First-principles data

subsurface B interstitial in Ti5Si3(0001) (Si/Ti termination), energetically most favourable site 2.15–4.3 Å into the slab, at 2.1 B atoms per square nanometre by rev-vdW-DF2 → vibrational frequency of B in the fixed host (lowest of three modes) 544 cm⁻¹, vibrational frequency of B in the fixed host (middle of three modes) 549 cm⁻¹, vibrational frequency of B in the fixed host (highest of three modes) 551 cm⁻¹